First-principles data

K2AgBiCl6 (Fm-3m) / PBEsol / V/N: 29.7 Å³ per atom
AlB2-type TiB2 (P6/mmm), at 4.5 GPa / PBEsol / c-axis resistivity–mean free path product: 27.90 10⁻¹⁶ Ω m²
antifluorite Li2S (Fm-3m) / r2SCAN / computed band gap: 3.88 eV
rock-salt SrSe, +3% biaxial strain in the (001) plane / r2SCAN / computed band gap: 2.73 eV; vs experiment: unstrained SrSe (NaCl structure, Fm-3m): band gap = 3.81 eV (2 K, indirect, X-Gamma)